crystal & case & method & remark & result \\
\hline
a shorted capacitor of polar (Pca21) Hf0.5Zr0.5O2 (001) between O-ended RuO2(100) electrodes & 8 cation planes thick, ordered alloy, rutile RuO2 strained to fit the film, abrupt single-domain model, polarization counted from cubic fluorite, with 1 O added for each outermost cation at its top interface, at the bottom electrode & TASK on r2SCAN+rVV10 geometries & the same calculation in r2SCAN+rVV10 missed its lab check; carriers spilled into the film in r2SCAN+rVV10, so barriers and fields reflect a pinned band edge, not the interface; sensitive to spin; includes any change in the interface's bonding & change in the electron barrier on polarization switching (pointing away from the electrode minus toward it) 1.77 eV \\
Pca2_1 Hf₀.₅Zr₀.₅O₂(111) ferroelectric capacitor with Rh(111) electrodes under short-circuit boundary conditions & 10 cation planes thick, ordered alloy, fcc Rh strained to fit the film, abrupt single-domain model, polarization counted from cubic fluorite & r2SCAN+rVV10 & this method missed its lab check; includes any change in the interface's bonding & change in the electron barrier on polarization switching (pointing away from the electrode minus toward it) -0.11 eV; effective screening length -0.014 Å \\
tetragonal (P4mm) PbZr₀.₅Ti₀.₅O₃(001) sandwiched between short-circuited Pd(001) electrodes & 16 cation planes thick, ending in (Zr,Ti)O2 below and PbO above, ordered alloy, fcc Pd strained to fit the film, single domain, at the top electrode & PBEsol with a finer k-mesh on r2SCAN+rVV10 geometries & the same calculation in r2SCAN+rVV10 missed its lab check; sensitive to the k-mesh; sensitive to spin; an interface reacted; includes any change in the interface's bonding & change in the electron barrier on polarization switching (pointing away from the electrode minus toward it) -0.19 eV \\
a shorted capacitor of polar (Pca21) HfO2 (111) between Ru(0001) electrodes & 6 cation planes thick, hcp Ru strained to fit the film, abrupt single-domain model, polarization counted from cubic fluorite, with 1/2 O added for each outermost cation at its top interface, at the top electrode & RPBE on r2SCAN+rVV10 geometries & the same calculation in r2SCAN+rVV10 missed its lab check; includes any change in the interface's bonding & change in the electron barrier on polarization switching (pointing away from the electrode minus toward it) -0.11 eV \\
tetragonal (P4mm) PbZr₀.₅Ti₀.₅O₃(001) sandwiched between short-circuited Cr(001) electrodes & 16 cation planes thick, ending in (Zr,Ti)O2 below and PbO above, ordered alloy, bcc Cr strained to fit the film, abrupt single-domain model, at the bottom electrode & spin-polarized r2SCAN+rVV10 on geometries relaxed without spin & the same calculation in r2SCAN+rVV10 missed its lab check; sensitive to spin; carriers spilled into the film in r2SCAN+rVV10, so barriers and fields reflect a pinned band edge, not the interface; electrons in the film probably pin an interface's barrier; includes any change in the interface's bonding & change in the electron barrier on polarization switching (pointing away from the electrode minus toward it) 0.72 eV \\
Pca2_1 HfO₂(111) ferroelectric capacitor with Cr(111) electrodes under short-circuit boundary conditions & 6 cation planes thick, bcc Cr strained to fit the film, abrupt single-domain model, polarization counted from cubic fluorite & PBEsol on r2SCAN+rVV10 geometries & the same calculation in r2SCAN+rVV10 missed its lab check; the electrode is strained by up to 5.6%; sensitive to spin; includes any change in the interface's bonding & change in the electron barrier on polarization switching (pointing away from the electrode minus toward it) -0.41 eV \\
a shorted capacitor of tetragonal (P4mm) PbZr0.5Ti0.5O3 (001) between Rh-ended RhAl(001) electrodes & 17 cation planes thick, ending in (Zr,Ti)O2, ordered alloy, CsCl-type RhAl strained to fit the film, abrupt single-domain model & PBEsol with a finer k-mesh on r2SCAN+rVV10 geometries & the same calculation in r2SCAN+rVV10 missed its lab check; the electrode is strained by up to 5.2%; carriers spilled into the film in r2SCAN+rVV10, so barriers and fields reflect a pinned band edge, not the interface; includes any change in the interface's bonding & change in the electron barrier on polarization switching (pointing away from the electrode minus toward it) 1.36 eV \\
shorted capacitor of polar (Pca21) Hf0.5Zr0.5O2 (001) on Ti-ended TiN(111) and under W(110) & 8 cation planes thick, ordered alloy, rock-salt TiN and bcc W strained to fit the film, abrupt single-domain model, polarization counted from cubic fluorite, at the top electrode & r2SCAN+rVV10 & this method missed its lab check; includes any change in the interface's bonding & change in the electron barrier on polarization switching (pointing away from the electrode minus toward it) -0.62 eV; effective screening length -0.051 Å \\
shorted parallel-plate capacitor made of (0001)-oriented WZ Al₀.₈₆B₀.₁₄N and (111)-oriented, nitrogen-terminated TaN electrodes & 8 cation planes thick, ordered alloy with zigzag chains of the rarer cation, rock-salt TaN strained to fit the film, single domain & LDA on r2SCAN+rVV10 geometries & the same calculation in r2SCAN+rVV10 missed its lab check; an electrode reconstructed; an interface reacted; includes any change in the interface's bonding & change in the electron barrier on polarization switching (pointing away from the electrode minus toward it) -0.58 eV \\
a shorted capacitor of wurtzite Al0.67Sc0.33N (0001) between W(110) electrodes & 8 cation planes thick, ordered alloy with zigzag chains of the rarer cation, bcc W strained to fit the film, abrupt single-domain model, with 1/3 N removed for each outermost cation at its top interface, at the top electrode & RPBE on r2SCAN+rVV10 geometries & the same calculation in r2SCAN+rVV10 missed its lab check; includes any change in the interface's bonding & change in the electron barrier on polarization switching (pointing away from the electrode minus toward it) -0.16 eV \\
short-circuited Ru(0001)/Pca2_1-Hf₀.₅Zr₀.₅O₂(111)/Ru(0001) heterostructure & 6 cation planes thick, ordered alloy, hcp Ru strained to fit the film, abrupt single-domain model, polarization counted from cubic fluorite, with W in place of the metal of the electrode's first plane at its top interface, at the bottom electrode & TASK on r2SCAN+rVV10 geometries & the same calculation in r2SCAN+rVV10 missed its lab check; includes any change in the interface's bonding & change in the electron barrier on polarization switching (pointing away from the electrode minus toward it) -0.31 eV \\
shorted parallel-plate capacitor made of (0001)-oriented WZ Al₀.₈₆Sc₀.₁₄N and (111)-oriented, nitrogen-terminated VN electrodes & 8 cation planes thick, ordered alloy with zigzag chains of the rarer cation, rock-salt VN strained to fit the film, abrupt single-domain model & LDA on r2SCAN+rVV10 geometries & the same calculation in r2SCAN+rVV10 missed its lab check; an electrode reconstructed; includes any change in the interface's bonding & change in the electron barrier on polarization switching (pointing away from the electrode minus toward it) -0.14 eV \\
a shorted capacitor of wurtzite Al0.67Sc0.33N (0001) between Pt(111) electrodes & 8 cation planes thick, ordered alloy with zigzag chains of the rarer cation, fcc Pt strained to fit the film, abrupt single-domain model, with W in place of the metal of the electrode's first plane at its top interface, at the bottom electrode & LDA on r2SCAN+rVV10 geometries & the same calculation in r2SCAN+rVV10 missed its lab check; an electrode reconstructed; includes any change in the interface's bonding & change in the electron barrier on polarization switching (pointing away from the electrode minus toward it) -0.43 eV \\
short-circuited W(110)/Pca2_1-Hf₀.₅Zr₀.₅O₂(001)/W(110) heterostructure & 8 cation planes thick, ordered alloy, bcc W strained to fit the film, abrupt single-domain model, polarization counted from cubic fluorite, with Ti in place of the metal of the electrode's first plane at its top interface, at the top electrode & spin-polarized r2SCAN+rVV10 on geometries relaxed without spin & the same calculation in r2SCAN+rVV10 missed its lab check; a band edge is near the Fermi level in r2SCAN+rVV10, so carriers may spill into the film; electrons in the film probably pin an interface's barrier; includes any change in the interface's bonding & change in the electron barrier on polarization switching (pointing away from the electrode minus toward it) 0.91 eV \\
a shorted capacitor of polar (Pca21) Hf0.5Zr0.5O2 (001) between N-ended VN(111) electrodes & 8 cation planes thick, ordered alloy, rock-salt VN strained to fit the film, abrupt single-domain model, polarization counted from cubic fluorite & PBEsol with a finer k-mesh on r2SCAN+rVV10 geometries & the same calculation in r2SCAN+rVV10 missed its lab check; an electrode reconstructed; sensitive to spin; includes any change in the interface's bonding & change in the electron barrier on polarization switching (pointing away from the electrode minus toward it) -1.42 eV \\
a shorted capacitor of polar (Pca21) Hf0.5Zr0.5O2 (001) on Ti-ended TiN(111) and under Ir(111) & 8 cation planes thick, ordered alloy, rock-salt TiN and fcc Ir strained to fit the film, abrupt single-domain model, polarization counted from cubic fluorite, at the top electrode & PBEsol on r2SCAN+rVV10 geometries & the same calculation in r2SCAN+rVV10 missed its lab check; the top electrode is strained by up to 6.9%; includes any change in the interface's bonding & change in the electron barrier on polarization switching (pointing away from the electrode minus toward it) -0.81 eV \\
a shorted capacitor of polar (Pca21) HfO2 (001) between Ta(110) electrodes & 8 cation planes thick, bcc Ta strained to fit the film, abrupt single-domain model, polarization counted from cubic fluorite & PBEsol on r2SCAN+rVV10 geometries & the same calculation in r2SCAN+rVV10 missed its lab check; includes any change in the interface's bonding & change in the electron barrier on polarization switching (pointing away from the electrode minus toward it) -0.66 eV \\
wurtzite-phase Al₀.₆₇Sc₀.₃₃N(0001) layer between two nickel (111) contacts held at the same potential & 8 cation planes thick, ordered alloy with zigzag chains of the rarer cation, fcc Ni strained to fit the film, abrupt single-domain model & PBEsol on r2SCAN+rVV10 geometries & the same calculation in r2SCAN+rVV10 missed its lab check; includes any change in the interface's bonding & change in the electron barrier on polarization switching (pointing away from the electrode minus toward it) -0.10 eV \\
wurtzite-phase Al₀.₆₇Sc₀.₃₃N(0001) layer between two molybdenum (110) contacts held at the same potential & 8 cation planes thick, ordered alloy with zigzag chains of the rarer cation, bcc Mo strained to fit the film, single domain, with Ti in place of the metal of the electrode's first plane at its top interface, at the top electrode & PBEsol with a finer k-mesh on r2SCAN+rVV10 geometries & the same calculation in r2SCAN+rVV10 missed its lab check; an interface reacted; includes any change in the interface's bonding & change in the electron barrier on polarization switching (pointing away from the electrode minus toward it) -0.29 eV \\
a shorted capacitor of polar (Pca21) Hf0.5Zr0.5O2 (001) between Mo(110) electrodes & 8 cation planes thick, ordered alloy, bcc Mo strained to fit the film, abrupt single-domain model, polarization counted from cubic fluorite, with Sc in place of all the outermost cations and 1/2 O removed for each outermost cation at its top interface, at the bottom electrode & TASK on r2SCAN+rVV10 geometries & the same calculation in r2SCAN+rVV10 missed its lab check; includes any change in the interface's bonding & change in the electron barrier on polarization switching (pointing away from the electrode minus toward it) -0.03 eV \\
Pca2_1 Hf₀.₅Zr₀.₅O₂(111) ferroelectric capacitor with Ir(111) electrodes under short-circuit boundary conditions & 6 cation planes thick, ordered alloy, fcc Ir strained to fit the film, abrupt single-domain model, polarization counted from cubic fluorite, with 1/2 N added for each outermost cation at its top interface, at the top electrode & PBEsol on r2SCAN+rVV10 geometries & the same calculation in r2SCAN+rVV10 missed its lab check; includes any change in the interface's bonding & change in the electron barrier on polarization switching (pointing away from the electrode minus toward it) 0.48 eV \\
Pca2_1 Hf₀.₅Zr₀.₅O₂(111) ferroelectric capacitor with Pt(111) electrodes under short-circuit boundary conditions & 10 cation planes thick, ordered alloy, fcc Pt strained to fit the film, abrupt single-domain model, polarization counted from cubic fluorite & PBEsol on r2SCAN+rVV10 geometries & the same calculation in r2SCAN+rVV10 missed its lab check; an electrode reconstructed; includes any change in the interface's bonding & change in the electron barrier on polarization switching (pointing away from the electrode minus toward it) 0.02 eV \\
Pca2_1 ZrO₂(111) ferroelectric capacitor with Au(111) electrodes under short-circuit boundary conditions & 6 cation planes thick, fcc Au strained to fit the film, abrupt single-domain model, polarization counted from cubic fluorite & PBEsol on r2SCAN+rVV10 geometries & the same calculation in r2SCAN+rVV10 missed its lab check; the electrode is strained by up to 6.8%; an electrode reconstructed; includes any change in the interface's bonding & change in the electron barrier on polarization switching (pointing away from the electrode minus toward it) 0.28 eV \\
short-circuited W(110)/Pca2_1-HfO₂(001)/W(110) heterostructure & 8 cation planes thick, bcc W strained to fit the film, abrupt single-domain model, polarization counted from cubic fluorite, with 1/2 O added and 1/2 H added for each outermost cation at its top interface, at the top electrode & r2SCAN+rVV10 & this method missed its lab check; includes any change in the interface's bonding & change in the electron barrier on polarization switching (pointing away from the electrode minus toward it) -0.01 eV; effective screening length -0.001 Å \\
a shorted capacitor of tetragonal (P4mm) PbZr0.5Ti0.5O3 (001) between Au(001) electrodes & 16 cation planes thick, ending in (Zr,Ti)O2 below and PbO above, ordered alloy, fcc Au strained to fit the film, abrupt single-domain model, at the bottom electrode & TASK on r2SCAN+rVV10 geometries & the same calculation in r2SCAN+rVV10 missed its lab check; sensitive to the k-mesh; includes any change in the interface's bonding & change in the electron barrier on polarization switching (pointing away from the electrode minus toward it) 1.45 eV \\
shorted metal/Al₀.₇₅Y₀.₂₅N/metal structure ((0001)-oriented wurtzite film, Zr(0001) electrodes) & 8 cation planes thick, ordered alloy with zigzag chains of the rarer cation, hcp Zr strained to fit the film, single domain & PBEsol on r2SCAN+rVV10 geometries & the same calculation in r2SCAN+rVV10 missed its lab check; an interface reacted; a band edge is near the Fermi level in r2SCAN+rVV10, so carriers may spill into the film; includes any change in the interface's bonding & change in the electron barrier on polarization switching (pointing away from the electrode minus toward it) -1.11 eV \\
short-circuited W(110)/Pca2_1-ZrO₂(001)/W(110) heterostructure & 8 cation planes thick, bcc W strained to fit the film, abrupt single-domain model, polarization counted from cubic fluorite, with 1/2 O added and 1/2 H added for each outermost cation at its top interface, at the bottom electrode & PBEsol on r2SCAN+rVV10 geometries & the same calculation in r2SCAN+rVV10 missed its lab check; includes any change in the interface's bonding & change in the electron barrier on polarization switching (pointing away from the electrode minus toward it) -0.31 eV \\
wurtzite Zn₀.₆₇Mg₀.₃₃O(0001) capacitor with Mo-terminated MoN(0001) electrodes under short-circuit boundary conditions & 8 cation planes thick, ordered alloy with zigzag chains of the rarer cation, NiAs-type MoN strained to fit the film, single domain & r2SCAN+rVV10 & this method missed its lab check; an interface reacted; carriers spilled into the film in r2SCAN+rVV10, so barriers and fields reflect a pinned band edge, not the interface; includes any change in the interface's bonding & change in the electron barrier on polarization switching (pointing away from the electrode minus toward it) 0.39 eV; effective screening length 0.021 Å \\
shorted metal/AlN/metal structure ((0001)-oriented wurtzite film, Ru(0001) electrodes) & 16 cation planes thick, hcp Ru strained to fit the film, abrupt single-domain model & LDA on r2SCAN+rVV10 geometries & the same calculation in r2SCAN+rVV10 missed its lab check; sensitive to the k-mesh; includes any change in the interface's bonding & change in the electron barrier on polarization switching (pointing away from the electrode minus toward it) -0.14 eV \\
(0001)-oriented wurtzite Al₀.₆₇Sc₀.₃₃N sandwiched between bottom Mo(110) and top W(110) in short circuit & 8 cation planes thick, ordered alloy with zigzag chains of the rarer cation, bcc Mo and bcc W strained to fit the film, abrupt single-domain model, at the bottom electrode & PBEsol with a finer k-mesh on r2SCAN+rVV10 geometries & the same calculation in r2SCAN+rVV10 missed its lab check; includes any change in the interface's bonding & change in the electron barrier on polarization switching (pointing away from the electrode minus toward it) -0.30 eV \\
short-circuited TiN(111)/Pca2_1-Hf₀.₅Zr₀.₅O₂(001)/TiN(111) heterostructure with each electrode terminated by its Ti plane & 8 cation planes thick, ordered alloy, rock-salt TiN strained to fit the film, abrupt single-domain model, polarization counted from cubic fluorite, with Ta in place of all the outermost cations and 1/2 O added for each outermost cation at its top interface, at the top electrode & TASK on r2SCAN+rVV10 geometries & the same calculation in r2SCAN+rVV10 missed its lab check; includes any change in the interface's bonding & change in the electron barrier on polarization switching (pointing away from the electrode minus toward it) 0.09 eV \\
shorted metal/Al₀.₈₆Sc₀.₁₄N/metal structure ((0001)-oriented wurtzite film, Ti(0001) electrodes) & 8 cation planes thick, ordered alloy with zigzag chains of the rarer cation, hcp Ti strained to fit the film, single domain & r2SCAN+rVV10 & this method missed its lab check; an interface reacted; includes any change in the interface's bonding & change in the electron barrier on polarization switching (pointing away from the electrode minus toward it) -1.13 eV; effective screening length -0.038 Å \\